Computed values

the reaction CH3NH* → CH3N* + H* on Si-terminated MnP-type RhSi(011) (axes b < a < c) by r2SCAN+rVV10//rev-vdW-DF2 (remark: the same calculation in rev-vdW-DF2 missed its lab check) → activation barrier from the adsorbed reactant 1.80 eV
cyclo[C(C(C)(CH₃))CHCHC(CO)CHCH]* → cyclo[C(C(C)(CH₂))CHCHC(CO)CHCH]* + H* on Ru(10-11) by optB88-vdW//rev-vdW-DF2 (remark: the same calculation in rev-vdW-DF2 missed its lab check) → activation barrier from the adsorbed reactant 0.85 eV
dissociation of adsorbed Mo(CH₂CHCHCH₂) into adsorbed Mo(CH₂CHCHCH) and H on Mo(110) by optB88-vdW//rev-vdW-DF2 (remark: the same calculation in rev-vdW-DF2 missed its lab check) → activation barrier from the adsorbed reactant 0.70 eV
splitting of chemisorbed CH₃CH₂CH₃ into adsorbed CH₃CHCH₃ and a hydrogen adatom on Si-terminated NiSi₂(111) by RPBE//rev-vdW-DF2 (remark: the reactant is unbound in this method, so this means little) → activation barrier from the adsorbed reactant 1.78 eV
dissociation of adsorbed PF₂O into adsorbed PF₂ and O on Rh(211) by rev-vdW-DF2 (remark: this method missed its lab check) → activation barrier from the adsorbed reactant 0.87 eV
decomposition of adsorbed Ir(CH₂CHCH₂)(CO)₂ to adsorbed Ir(CO)₂ and adsorbed CH₂CHCH₂ on the Ir(111) surface by optB88-vdW//rev-vdW-DF2 (remark: the same calculation in rev-vdW-DF2 missed its lab check) → activation barrier from the adsorbed reactant 0.81 eV
the reaction AlFI* → AlF* + I* on Al/Rh-terminated RhAl(110) by rev-vdW-DF2 (remark: this method missed its lab check; a pose with a barely broken bond is lower; DFT didn't follow the whole path) → activation barrier from the adsorbed reactant 0.01 eV
the reaction CH2NH* → CH2* + NH* on N-terminated ε-TaN(10-11) by r2SCAN+rVV10//rev-vdW-DF2 (remark: the same calculation in rev-vdW-DF2 missed its lab check) → activation barrier from the adsorbed reactant 1.47 eV, energy of the transition state relative to the gas-phase reactant -2.19 eV
CCHCHCHCC* → CHCHCHCC* + C* on the Mo/N-terminated β-Mo₂N(001) surface by RPBE//rev-vdW-DF2 → activation barrier from the adsorbed reactant 1.14 eV
splitting of surface-bound SiCl₄ into surface-bound SiCl₃ and one chlorine adatom on the nickel/silicon-terminated (010) face of NiSi (b the shortest axis, c the longest) by RPBE//rev-vdW-DF2 (remark: the reactant is unbound in this method, so this means little) → activation barrier from the adsorbed reactant 0.82 eV
the reaction CH2NC(CH3)NCH2* → CH2NC(CH3)NCH* + H* on Ni-terminated δ-Ni2Si(100) (axes b < a < c) by rev-vdW-DF2 (remark: this method missed its lab check) → activation barrier from the adsorbed reactant 0.88 eV
reaction Zn(dmap)* → Zn* + dmap* on Cu(111), dmap: 1-dimethylamino-2-propoxide by RPBE//rev-vdW-DF2 → activation barrier from the adsorbed reactant 0.97 eV
dissociation of adsorbed Al(CH₃)F into adsorbed Al(CH₃) and F on W(110) by RPBE//rev-vdW-DF2 → activation barrier from the adsorbed reactant 0.42 eV
the reaction NbCl5* → NbCl4* + Cl* on Si-terminated NbSi2(10-12) by RPBE//rev-vdW-DF2 (remark: the surface itself rearranges; it probably has a faster way to split) → activation barrier from the adsorbed reactant 0.33 eV, energy of the transition state relative to the gas-phase reactant -0.52 eV
CH₃CHCH₂* ⟶ CH₃CHCH* + H* at the Si-terminated (011) facet of IrSi (lattice constants b < a < c) by RPBE//rev-vdW-DF2 → activation barrier from the adsorbed reactant 0.77 eV, energy of the transition state relative to the gas-phase reactant 0.53 eV
elementary step SiI₃OCH(CH₃)₂* → SiI₂OCH(CH₃)₂* + I* over the silicon-terminated (021) facet of C49-phase TiSi₂ (axis convention a < c < b) by optB88-vdW//rev-vdW-DF2 (remark: the same calculation in rev-vdW-DF2 missed its lab check) → activation barrier from the adsorbed reactant 0.02 eV, energy of the transition state relative to the gas-phase reactant -0.90 eV